Computed values

When SnGe2O6 [No. 5] is calculated with r2SCAN meta-GGA (remark: doubtful: it includes the strain energy of another functional's geometry), the E_f is -1.65 eV per atom. When Sr2PdPt3 [No. 166] is calculated with r2SCAN+rVV10 (remark: doubtful: it includes the strain energy of another functional's geometry), the E_f is -0.87 eV per atom.